r²SCAN+D3(BJ)-ATM+SOC predicts that the point defect Ga_{Ir} (site 1 of 2) in NbIr intermetallic [Pmma, #51] (on 1 of 12 sublattice sites) (remark: doubtful: the average over energy may be far from the value at the Fermi level itself, and can even change the other way) has a density of states within about 0.4 eV of the Fermi energy of 0.790 states/eV per atom.